Simulation summary

At the r2SCAN meta-GGA level, Ni3Te2 (space group P21/m, no. 11) shows a shear modulus G of 37.3 GPa, a Young's modulus E of 96.5 GPa, a Poisson's ratio σ of 0.29, a ρ of 8.27 g/cm³, a bulk modulus B of 77.1 GPa and an A_U of 0.18.
At the r²SCAN+rVV10 level, C2H18N8O8P2 (space group P-1, no. 2) shows a shear modulus G of 10.8 GPa, a Young's modulus E of 27.2 GPa, a Poisson's ratio σ of 0.26, a ρ of 1.78 g/cm³, a bulk modulus B of 13.6 GPa and an A_U of 4.5.
According to r2SCAN meta-GGA, Ba3(CN2)2 (space group Immm, no. 71) has a shear modulus G of 26.3 GPa, a Young's modulus E of 65.5 GPa, a Poisson's ratio σ of 0.24, a ρ of 4.75 g/cm³, a bulk modulus B of 42.6 GPa and an A_U of 0.12.
According to r2SCAN meta-GGA, IrPt2Ge4 (space group C2/m, no. 12) has a shear modulus G of 72.3 GPa, a Young's modulus E of 187 GPa, a Poisson's ratio σ of 0.29, a ρ of 12.2 g/cm³, a bulk modulus B of 143 GPa and an A_U of 0.91.
At the r2SCAN meta-GGA level, SrNiP (space group P213, no. 198) shows a shear modulus G of 37.5 GPa, a Young's modulus E of 97.9 GPa, a Poisson's ratio σ of 0.31, a ρ of 5.04 g/cm³, a bulk modulus B of 83.7 GPa and an A_U of 0.51.
According to r²SCAN+rVV10, C14H16CdN2O6 (space group P21/c, no. 14) has a shear modulus G of 5.5 GPa, a Young's modulus E of 14.9 GPa, a Poisson's ratio σ of 0.37, a ρ of 1.92 g/cm³, a bulk modulus B of 15.4 GPa and an A_U of 2.7.
At the r2SCAN meta-GGA level, Ti2WAu (space group P4/mmm, no. 123) shows a shear modulus G of 54.5 GPa, a Young's modulus E of 148 GPa, a Poisson's ratio σ of 0.36, a ρ of 12.1 g/cm³, a bulk modulus B of 176 GPa and an A_U of 0.05.
At the r2SCAN meta-GGA level, SrPdZn2In (space group Imm2) shows a shear modulus G of 18.4 GPa, a Young's modulus E of 50.1 GPa, a Poisson's ratio σ of 0.36, a ρ of 6.69 g/cm³, a bulk modulus B of 59.9 GPa and an A_U of 0.72.
According to r2SCAN meta-GGA, Cu8Zn (space group I4/mmm, no. 139) has a shear modulus G of 54.7 GPa, a Young's modulus E of 147 GPa, a Poisson's ratio σ of 0.34, a ρ of 9.09 g/cm³, a bulk modulus B of 157 GPa and an A_U of 1.9.
At the r2SCAN meta-GGA level, HgZnS2 (space group Pmn21) shows a shear modulus G of 23.3 GPa, a Young's modulus E of 62.5 GPa, a Poisson's ratio σ of 0.34, a ρ of 6.09 g/cm³, a bulk modulus B of 66.4 GPa and an A_U of 1.1.
According to r2SCAN meta-GGA, HfZr2Au (space group P4/mmm, no. 123) has a shear modulus G of 51.6 GPa, a Young's modulus E of 135 GPa, a Poisson's ratio σ of 0.31, a ρ of 10.9 g/cm³, a bulk modulus B of 119 GPa and an A_U of 0.90.
According to r²SCAN+rVV10, C12H22N2O2S2 (space group P-1) has a shear modulus G of 7.0 GPa, a Young's modulus E of 18.2 GPa, a Poisson's ratio σ of 0.29, a ρ of 1.44 g/cm³, a bulk modulus B of 13.7 GPa and an A_U of 3.6.
At the r2SCAN meta-GGA level, Mg6Pd2Au (space group P42/mnm) shows a shear modulus G of 30.4 GPa, a Young's modulus E of 79.5 GPa, a Poisson's ratio σ of 0.31, a ρ of 5.69 g/cm³, a bulk modulus B of 68.9 GPa and an A_U of 0.81.
At the r²SCAN+U level, BaV2SbO8 (space group P-3, no. 147) shows a shear modulus G of 24.2 GPa, a Young's modulus E of 57.2 GPa, a Poisson's ratio σ of 0.18, a ρ of 4.39 g/cm³, a bulk modulus B of 27.6 GPa and an A_U of 0.58.
According to r²SCAN+rVV10, Ba3GaS4Br (space group Pnma, no. 62) has a shear modulus G of 22.4 GPa, a Young's modulus E of 57.6 GPa, a Poisson's ratio σ of 0.29, a ρ of 4.54 g/cm³, a bulk modulus B of 44.3 GPa and an A_U of 0.21.
According to r²SCAN+rVV10, Sr2BiInS5 (space group Cmc21) has a shear modulus G of 25.9 GPa, a Young's modulus E of 66.2 GPa, a Poisson's ratio σ of 0.28, a ρ of 4.88 g/cm³, a bulk modulus B of 48.9 GPa and an A_U of 0.53.